Calculated properties

Q: What does DFT-r2SCAN give for a H interstitial (H_i) in AgAlZn [No. 62]?
A: The E_b of one added H atom is -1.14 eV, the excess volume of the cell with one added H atom over the pristine cell is 8.8 Å^3 and the ΔM_tot of the cell on adding one H atom is 0.00 μB.

Task: estimate the DFT-r2SCAN result for a H interstitial (H_i) in Ag2Al [No. 62].
Answer: E_b of one added H atom -0.84 eV, excess volume of the cell with one added H atom over the pristine cell 6.5 Å^3 and ΔM_tot of the cell on adding one H atom 0.00 μB